DD-PBE0 on HSE06 geometries predicts that a Se substitutional on O (SeO) in β-gallium oxide (charge +3, spin 1/2, on the O site with 3 Ga at a mean 1.91 Å, about C1 symmetry, nucleus: Ga with 4 O at 1.81 to 1.89 Å, 3.1 Å from the atom with the most spin) (remark: this charge is never the stable one; the isotropic part lacks core polarization) has an isotropic hf interaction constant a of ⁶⁹Ga of -22.3 MHz and a ⁶⁹Ga anisotropic hyperfine parameter b (A∥ = a + 2b) of 0.42 MHz.

HSE06 on r2SCAN geometries gives an extra W atom in amorphous GeS2 (charge +4, Fermi level at mid-gap, mean over cells' lowest sites) (remark: not checked against measurements; a learned potential made the glass; the guest binds to a flaw of the glass in some cells) an incorporation energy relative to an isolated W atom of -3.11 eV.

rev-vdW-DF2 gives AlI<sub>3</sub> on the Al-terminated (10-11) surface of Ni<sub>2</sub>Al<sub>3</sub> (remark: some starts fell apart, so it may be short-lived) a shortest Al-Al bond length at the adsorbate/surface interface of 2.52 Å, a shortest interfacial I–Al bond, adsorbate I to surface Al of 2.79 Å and a largest Al-I bond length inside the adsorbate of 2.74 Å.

PBEsol gives Y diffusion along the coincidence interface of Rh(111) with Al-terminated α-Al2O3(0001) (matched at 3:1 surface cells, rotated by 30°, Al2O3 strained by -2.2% and -2.2%) (remark: the same calculation in r2SCAN missed its lab check; an idealized interface; the cell's two interfaces act on each other across the thin layer) a total activation energy for diffusion along [-101] of 2.36 eV, a total activation energy for diffusion along [1-21] of 2.36 eV, an activation energy in the easiest direction minus the bulk value of -1.10 eV and an E<sub>a</sub>,gb(min) − E<sub>a</sub>,bulk + ΔE<sub>seg</sub> of -3.04 eV.

HSE06 gives a Li–Mg defect pair (LiZn–MgZn) in InGaZnO<sub>4</sub> (IGZO) (P2/m, No. 10) (Ga and Zn ordered in rows, charge 0, spin 1/2, about C1 symmetry, nucleus: O with 2 Ga at 1.86 to 2.11 Å and 2 Zn at 2.03 to 2.04 Å, 2.65 Å from the atom with the most spin) a net p-electron spin within the atom's projector augmented-wave sphere of 0.047 electrons.

ωB97M-V//ωB97X-D3(BJ) predicts that the gas-phase dissociative electron attachment e⁻ + AlMe2(NC4H8) → AlMe(NC4H8) + CH3⁻ (ligand: pyrrolidino) (remark: not checked against measurements) has a 0 K thermochemical threshold energy of 3.65 eV.

G0W0@ωB97X-D3(BJ)//ωB97X-D3(BJ) predicts that gaseous CF3CH2I (name: 1,1,1-trifluoro-2-iodoethane) (remark: not checked against measurements) has a binding energy of occupied level 11, counted from the highest, with levels of like energy grouped of 20.5 eV, a binding energy of occupied level 12, counted from the highest, with levels of like energy grouped of 21.6 eV, a binding energy of occupied level 13, counted from the highest, with levels of like energy grouped of 22.9 eV, a binding energy of occupied level 14, counted from the highest, with levels of like energy grouped of 26.0 eV, a binding energy of occupied level 15, counted from the highest, with levels of like energy grouped of 38.4 eV and a binding energy of occupied level 16, counted from the highest, with levels of like energy grouped of 41.1 eV.

ωB97M-V/SMD//B3LYP-D4 predicts that F⁻-induced Si–O bond scission in the SiO<sub>2</sub> model cluster Si(OH)<sub>2</sub>F-OSi(OH)<sub>3</sub> in water (explicit solvation by 6 further H2O, 1 mol dm⁻³ etchant, by an associative mechanism) (remark: this method missed its lab check) has a ΔG of the reactant complex vs. separated reactants (25 °C) of -13.0 kJ/mol, a relative Gibbs energy of TS1 (Si-F formation, 25 °C, separated reactants taken as zero) of 9.5 kJ/mol, a free energy of the adduct intermediate relative to the isolated reactants at 25 °C of -20.6 kJ/mol, a Gibbs free energy of TS2 (Si–O bond cleavage) relative to the separated reactants at 25 °C of 39.5 kJ/mol and a product-complex free energy at 25 °C, referenced to the free reactants of -9.2 kJ/mol.